Formula & Case & Functional & Remark & Result \\
\hline
step in which adsorbed CH3C(CH2)N and adsorbed O react to give adsorbed CH3C(CH)N and adsorbed OH on Co(0001) & - & rev-vdW-DF2 & not checked against measurements & reaction energy (each species adsorbed separately) 0.30 eV \\
surface reaction CCC(ads) → C2(ads) + C(ads) on Ni-terminated δ-Ni2Si(100) (indexed with b < a < c) & - & RPBE//rev-vdW-DF2 & not checked against measurements & reaction energy (each species adsorbed separately) 0.16 eV \\
SiH4* → SiH3* + H* on Mo(110) already carrying 10.7 × 10¹⁴ F adatoms/cm² & 1.12 nm² cell & r2SCAN+rVV10//rev-vdW-DF2 & not checked against measurements; the layer rearranges into a higher form than its reference, and a lower one may exist; an adsorbed state may be short-lived; it may split as it lands; the layer has a lower arrangement that the search missed & reaction energy (each species adsorbed separately) -0.96 eV \\
a-SiO2 with an OH site density of 4.1 sites/nm² & reaction [C2H3O2]* + HfCp2Me2 → Me* + [C2H3O2]Hf(C5H5)2Me (HfCp2Me2 = bis(cyclopentadienyl)dimethylhafnium) at a full inhibitor layer of acetic acid (bound by AcOH + OH* → C2H3O2* + H2O; 3.4 per nm²), 1.45 nm² cell & ωB97M-V//r2SCAN+rVV10 & not checked against measurements; one patch of a glass that a learned potential made; the separated products may be too high; the slab has a lower form & reaction energy (from the separated reactants to the separated products) -0.83 eV \\
dissociation of IrCl(CO)2* into IrCl(CO)* and CO* on the Ir(111) surface precovered with CO at 3.9 nm⁻² & 1.03 nm² cell & r2SCAN+rVV10//rev-vdW-DF2 & this method puts whole depositions too far uphill & reaction energy (each species adsorbed separately) -0.19 eV \\
amorphous HfO2 with 6.7 OH per nm² & reaction [C2H3O2]* + HfCp2Me2 → Me* + [C2H3O2]Hf(C5H5)2Me* (HfCp2Me2 = bis(cyclopentadienyl)dimethylhafnium) at a full inhibitor layer of acetic acid (bound by AcOH + OH* → C2H3O2* + H2O; 6.7 per nm²), less one molecule per cell,, 1.19 nm² cell & optB88-vdW//r2SCAN+rVV10 & not checked against measurements; one patch of a glass that a learned potential made & reaction energy (from the separated reactants to the adsorbed products) 0.35 eV \\
mono-F-terminated Si(100)-(2×1) (one F bonded to each dimer atom) & etch step (*Ge)SiF3 + *Ge-F → *Ge + *Ge + SiF4(g) (SiF4 leaving, with a neighbour's F; once the site has reacted with 2 F2; Ge in place of three of the site's Si neighbours), 1.18 nm² cell & rev-vdW-DF2//r2SCAN+rVV10 & not checked against measurements & reaction energy (to the adsorbed products, before desorption) -0.75 eV \\
*CH2C(O)CHC(O)CHO → *CH2C(O)CHC(O)CO + *H over Cu(111) & - & r2SCAN+rVV10//rev-vdW-DF2 & not checked against measurements & reaction energy (each species adsorbed separately) 0.67 eV \\
elementary step Al(N(CH3)2)3* + TaF5* → Al(N(CH3)2)3F* + TaF4* over Al3Ta(110) with Al termination & - & r2SCAN+rVV10//rev-vdW-DF2 & this method puts whole depositions too far uphill & reaction energy (each species adsorbed separately) 0.11 eV \\
the reaction Mo(N(CH3)2)(NH)* → Mo(N(CH3)2)N* + H* on Mo/N-terminated β-Mo2N(001) & - & optB88-vdW//rev-vdW-DF2 & this method puts whole depositions too far uphill & reaction energy (each species adsorbed separately) 0.21 eV \\
amorphous Si3N4 with 4.3 NH2 and 4.3 NH per 100 Å² of surface & reaction [C5H9O2]* + HfCl4 → Cl* + [C5H9O2]HfCl3 at a full inhibitor layer of pivalic acid (bound by tBuCOOH + NH2* → C5H9O2* + NH3; 3.4 per nm²), less one molecule per cell,, 1.16 nm² cell & HSE06-D3(BJ)//r2SCAN+rVV10 & not checked against measurements; its edge-sharing tetrahedra may be unusually reactive; one patch of a glass that a learned potential made; the slab has a lower form & reaction energy (from the separated reactants to the adsorbed products) -0.81 eV; reaction energy (from the separated reactants to the separated products) 0.10 eV \\
CCHCH2CCCHCHC* fragmentation step giving CCH2CHC* + CCHCHC* on an Rh(211) slab & - & r2SCAN+rVV10//rev-vdW-DF2 & not checked against measurements; the slab's lower magnetic state isn't used & reaction energy (each species adsorbed separately) -0.24 eV \\
reaction C6H6* → cyclo[CCHCHCHCHCH]* + H* on Si-terminated TiSi(210) (axes b < c < a) & - & r2SCAN+rVV10//rev-vdW-DF2 & not checked against measurements & reaction energy (each species adsorbed separately) 0.13 eV \\
amorphous InGaZnO4 surface bearing 6.9 OH groups per nm² & reaction O-ZrCl3* + H2O → O-ZrCl2(OH)* + HCl (co-reactant's ligand exchange; following O-H* + ZrCl4 → O-ZrCl3* + HCl; the grafted Zr is bonded to one O and one OH of the surface), 1.16 nm² cell & r2SCAN+rVV10 & not checked against measurements; one patch of a glass that a learned potential made; other bonds change too; the reference surface relaxed to a lower form & reaction energy (from the separated reactants to the separated products) 0.50 eV; reaction energy (from the separated reactants to the adsorbed products, before desorption) 0.11 eV; desorption energy of the gaseous product 0.38 eV \\
the reaction Ru(EtCp)* + O* → Ru(cyclo[C(CHCH3)CHCHCHCH])* + OH* on Ru(10-11) & - & rev-vdW-DF2 & this method puts whole depositions too far uphill & reaction energy (each species adsorbed separately) 0.12 eV \\
Si28B24N54C8H10 model of amorphous SiBCN with 8 at.% hydrogen & reaction B-N + H2O → B-OH + H-N of one molecule with one B-N bond, at one 1.49 Å bond picked as typical, with the attacked B bonded to 2 N and 1 C, and the leaving N to 1 B and 2 Si at angles of 104° and 129° to the bond & PBE0-D3(BJ) on r2SCAN+rVV10 geometries & the same calculation in r2SCAN+rVV10 missed its lab check on reaction energies; the glass is a bond-switching model; this glass's gap and easiest reactions may be those of defects & reaction energy (from the free gas and the empty glass, negative if favourable) -0.70 eV \\